Benchmark for Sr2IrO4 (I4/mmm)

### Lattice constant a
| source | value | notes |
|---|---|---|
| r²SCAN | 3.913 Å | calculated |
| GGA-PBE | 3.955 Å | calculated |
| GGA-PBEsol | 3.907 Å | calculated |
| experiment | 3.89 Å | K2MgF4 type |

### Lattice constant c
| source | value | notes |
|---|---|---|
| GGA-PBE | 12.76 Å | calculated |
| r²SCAN | 12.66 Å | calculated |
| GGA-PBEsol | 12.57 Å | calculated |
| experiment | 12.92 Å | K2MgF4 type |